{"formula": "CrW4NbTiTa", "sg": "Cm", "xc": "r2SCAN meta-GGA", "volume [Å³/atom]": 15.8}
{"formula": "InMnNb2", "sg": "P4/mmm", "case": "-1.5% equibiaxial strain in (001)", "xc": "HSE06 hybrid DFT", "density of states within about 0.2 eV of the Fermi level [states/eV per atom]": 0.386, "mean Fermi velocity [10⁵ m/s]": 6.264}